Simulation summary

ScInAl2O6 (R3, rhombohedral), under uniaxial strain of -1.5% in the [0001] direction by PBE → atomic volume 10.2 Å^3/atom
Sr2InVS6 (Pmm2, orthorhombic), under 2 GPa pressure by PET-OMAD-S (machine-learned potential) → atomic volume 22.9 Å^3/atom